Calculated properties

Task: estimate the r²SCAN50 result for Cd2SnSe2S2 (Fmm2) (remark: doubtful: it includes the strain energy of another functional's geometry).
Answer: ΔE_mix vs. I-42m Cd2SnSe4 and I-42m Cd2SnS4 1.333 meV/atom